First-principles data

Formula & System & Method & Remark & ΔEa vs Ni self-diffusion, vacancy hop (barrier difference − binding) [eV] \\
\hline
tin in place of an nickel atom in amorphous Ni50Zr50 & mean over sites & RPBE on r2SCAN geometries & the same calculation in r2SCAN missed its lab check; a learned potential made the glass; some hops differ from the host atom's; only 2 sites gave a value; sites were chosen for an easy hop of the host's atom & -0.46 \\